Computed values

Formula, Symmetry, System, Method, Result
NbWMo₂Si₂Ge₆, Imm2, -, r2SCAN, reflectance at 589 nm 56.25 %; refractive index at 589 nm 5.562; extinction coefficient at 589 nm 2.792; refractive index at 193 nm 2.650; extinction coefficient at 193 nm 3.635
ZrTi4Co, P4/mmm, "(110) surface, 4.2 Å film", EAM (force field), surface energy 1.53 J/m2
SrIrGaO₆, P312, -, SevenNet-0 (machine-learned potential), volume 14.0 Å³/atom
Sc₃Pt₂Au, P4/mmm, "copper replacing platinum (Cu_Pt), 1 in 8", HISS, density of states within about 0.4 eV of the Fermi level 0.415 states/eV per atom